Computed values

Task: estimate the r²SCAN result for Zn4InAlO7 (space group P6_3/mmc, hexagonal) (-1.6% uniaxial deformation along [1-100]).
Answer: effective mass of electrons 0.27 m_e

Task: estimate the r²SCAN result for GeSi11 (space group P31m, trigonal).
Answer: effective mass of electrons 0.27 m_e

Q: What does MS0 give for In3PAs2 (space group Pm, monoclinic) (ordered, space group Pm, 44% unlike pairs) (remark: doubtful: the gap is so narrow that the bands may be inverted)?
A: The effective mass of electrons is 0.02 m_e.

Task: estimate the r²SCAN-L result for Li4OBr2 (space group I4/mmm, tetragonal) (ε_biax = +2% in the (110) plane).
Answer: effective mass of electrons 0.46 m_e

Task: estimate the HSE06+D3(BJ) result for C6H6BrN (space group P2_1/m, monoclinic) (external pressure of 3 GPa).
Answer: effective mass of electrons 2.49 m_e

Q: What does MS-PBEl give for RaSrBiSbO6 (space group F-43m, cubic)?
A: The effective mass of electrons is 0.30 m_e.

Q: What does r²SCAN give for InGaAl3Sb5 (space group Cm, monoclinic) (+1.6% (001) biaxial strain, out-of-plane dimension fixed)?
A: The effective mass of electrons is 0.06 m_e.

Task: estimate the rev-vdW-DF2 result for Sc2Si4O11 (space group P-1) (at 3 GPa).
Answer: effective mass of electrons 1.23 m_e